First-principles data

With RPBE on rescaled rev-vdW-DF2 geometries, we obtain for the Sc-terminated ScSi(010) slab with one Hf atom substituted for Sc in its uppermost atomic plane (axes c < a < b) (remark: the same calculation in rev-vdW-DF2 missed its lab check on pure metals; run without spin, though it may be magnetic) a substitutional formation energy E_form (Hf supplied by solid hafnium, Sc removed to solid scandium) of 0.81 eV.

Calculations on one Sn atom filling a single Si vacancy 2.6 Å beneath the Si/Ti-terminated (0001) facet of Ti5Si3 with BEEF-vdW on rescaled rev-vdW-DF2 geometries (remark: the same calculation in rev-vdW-DF2 missed its lab check on pure metals) yield an E_sub (Sn replacing Si, solid α-Sn and solid Si references) of 1.65 eV and a segregation energy E_seg with respect to the same type of site at a depth of 5.1 Å (negative if this site is favoured) of -0.04 eV.

With RPBE on rescaled rev-vdW-DF2 geometries, we obtain for one Mg atom replacing an Si atom in the topmost plane of the tetragonal MoSi2(110) surface terminated by both Mo and Si (remark: the same calculation in rev-vdW-DF2 missed its lab check on pure metals) a substitutional formation energy E_form (Mg supplied by solid magnesium, Si removed to solid silicon) of 0.23 eV and a segregation energy E_seg with respect to the same type of site at a depth of 4.5 Å (negative if this site is favoured) of -1.28 eV.

With rev-vdW-DF2, we obtain for Pd in place of one Al atom 5.4 Å below the Al-terminated Al3Ti(110) surface (remark: this method missed its lab check on pure metals) a substitutional formation energy E_form (Pd supplied by solid palladium, Al removed to solid aluminum) of -0.20 eV.